- AgScS$_{2}$ in P3m1, #156: r2SCAN+rVV10, from the elastic constants longitudinal sound velocity v$_{l}$ (polycrystalline average) 4.80 km s⁻¹, S-wave velocity V$_{S}$ of the polycrystalline aggregate 1.99 km s⁻¹, elastic Debye temperature 234 K